Computed values

* tetragonal Ag1 Li1 Mo1 O4(1 0 0) surface (I-4, tetragonal), 5.0 Å thick film: r²SCAN+rVV10 surface energy 0.43 J/m^2
* SbAsO3, neutral As-on-Sb antisite in a sheet, 30-atom cell: r²SCAN+D3(BJ)-ATM (remark: doubtful) E_vac − E_CBM 1.76 eV
* Y2Au2Bi (P4/mbm), (100) surface, 11.8 Å film: HSE computed electronic band gap 0.00 eV
* Rh2 V1, (100)-oriented film, thickness of about 10 Å, with substitution of the outermost Rh by Cu: HSE computed electronic band gap 0.00 eV
* LaAuS2 (Pmma), (001) surface, 17.3 Å film: r²SCAN+rVV10+SOC ionization energy 4.55 eV
* tetragonal Ga2 Sc3 Zn1 (P4/mmm, tetragonal): r²SCAN+SOC D(E) averaged from about 0.4 eV below to about 0.4 eV above EF 0.518 states/eV per atom
* Zn2SiO4 (I-42d), V substituting for Si, 1 in 4: r²SCAN total magnetic moment per cell 1 μ_B, largest local magnetic moment (spin contribution) 0.800 μ_B
* monoclinic Ag1 Bi3 Na2 S8 Zr1 (C2/m, monoclinic): HSE computed electronic band gap 1.82 eV
* orthorhombic Cd2 Se3 Zn1(0 1 0) surface (Imm2, orthorhombic), 18.9 Å thick film: r²SCAN+D3(BJ)-ATM surface energy 0.48 J/m^2
* orthorhombic Ge1 Ni1 Pd1 Si1(1 0 0) surface (Pmn2₁, orthorhombic), 8.3 Å thick film: GGA-PBEsol D(E) averaged from about 0.2 eV below to about 0.2 eV above EF 0.433 states/eV per atom
* monoclinic Hf5 S8 Se2 (C2/m, monoclinic), 2D form, layer count 1: HSE06+D3(BJ) ionization energy 6.71 eV
* rhombohedral I6 Li2 Se1 (R-3, rhombohedral): r²SCAN+D3(BJ) orientationally averaged effective hole mass (harmonic average) 0.795 m0